Computed values

SrHgIn2Ge in I4mm, -2.4% biaxial strain in the (110) plane, other dimensions held / HSE06 / density of states within about 0.2 eV of the Fermi energy 0.228 states/eV per atom / ΔE vs. the undeformed cell 10.14 meV/atom / direction-averaged in-plane stress σip (positive for tension) -2.599 GPa
TiBe₅ in P6/mmm / PBEsol+SOC / formation energy -0.20 eV atom⁻¹